DFT results

AlZn5Rh6 in No. 65 by DFT (r2SCAN) => C44 115 GPa, C55 115 GPa, C66 64.7 GPa
Y2Ga4Al3 in Cmce by DFT (r2SCAN) => C11 155 GPa, C12 49.0 GPa, C13 40.9 GPa, C22 151 GPa, C23 44.5 GPa, C33 163 GPa
Y3LaS4 in No. 65 by DFT (r2SCAN) => C11 154 GPa, C12 28.8 GPa, C13 104 GPa, C22 229 GPa, C23 28.1 GPa, C33 153 GPa
CdCu2SiTeSe3 in No. 8 by DFT (r2SCAN) => C11 107 GPa, C12 34.2 GPa, C13 51.1 GPa, C22 104 GPa, C23 53.0 GPa, C33 78.8 GPa
C10H11BrO3 in Cc by r2SCAN+rVV10 => C44 3.7 GPa, C55 9.3 GPa, C66 7.7 GPa, C15 -3.8 GPa, C25 0.4 GPa, C35 -1.4 GPa
Mn3B4 in Immm by DFT (r2SCAN) => C11 555 GPa, C12 140 GPa, C13 115 GPa, C22 378 GPa, C23 121 GPa, C33 534 GPa
Cu2SiSe3 in No. 36 by DFT (r2SCAN) => C11 118 GPa, C12 53.0 GPa, C13 40.7 GPa, C22 116 GPa, C23 41.7 GPa, C33 141 GPa
Pd4ZrHf2As4 in No. 6 by DFT (r2SCAN) => C46 0.6 GPa
C8H22I6N2 in No. 2 by r2SCAN+rVV10 => C24 1.3 GPa, C25 -0.2 GPa, C26 0.0 GPa, C34 -1.9 GPa, C35 13.0 GPa, C36 -0.9 GPa
WNiZn2O6 in No. 14 by r2SCAN+U => C46 5.1 GPa
RuFeTe4 in No. 10 by DFT (r2SCAN) => C46 5.2 GPa
Sn2Na3ClF6 in No. 167 by DFT (r2SCAN) => C11 43.1 GPa, C12 22.3 GPa, C13 11.3 GPa, C33 35.8 GPa, C44 11.2 GPa, C14 -0.4 GPa